Calculated properties

* rutile TiO2 in P42/mnm, Al on Ti's site next to a vacancy of O, charge 0, spin 1/2, about C1 symmetry, nucleus: Ti with 6 O at 1.86 to 2.04 Å, 2.8 Å from the atom with the most spin: r2SCAN on HSE06 geometries (remark: not checked against measurements) C_Q(⁴⁷Ti) 27.3 MHz
* m-HfO2, titanium substituting for hafnium (Ti(Hf)), charge -2, spin 1, about C1 symmetry, nucleus: Ti with 7 O at 2.14 to 2.34 Å, part of the defect and with the most spin: DD-PBE0 on HSE06 geometries (remark: not checked against measurements) C_Q(⁴⁷Ti) -20.5 MHz